DFT results

## CoFe₂ [C2/m, #12]
r²SCAN results
spontaneous magnetization: 2.48 T
spin polarization at EF: -24 %
observed: CoFe2 (phase not stated): saturation magnetisation = 2.43 T (298 K, saturation induction, approximate composition)